First-principles data

| Compound | Symmetry | Case | Functional | e²qQ/h for ⁶⁹Ga [MHz] | Nuclear quadrupole coupling asymmetry η | Spin-up minus spin-down electron count in the atom's Voronoi cell [electrons] | net s-electron spin within the atom's projector augmented-wave sphere [electrons] | p-orbital spin population in the atom's PAW sphere [electrons] | d-orbital spin population in the atom's PAW sphere [electrons] |
|---|---|---|---|---|---|---|---|---|---|
| wurtzite GaN | P63mc | As on N's site next to Ca on Ga's site, charge +2, spin 1/2, about C1 symmetry, nucleus: Ga with 3 N at 1.88 to 1.89 Å, 2.79 Å from the atom with the most spin | HSE06 hybrid DFT | 90.3 | 0.09 | 0.024 | -0.001 | 0.006 | 0.004 |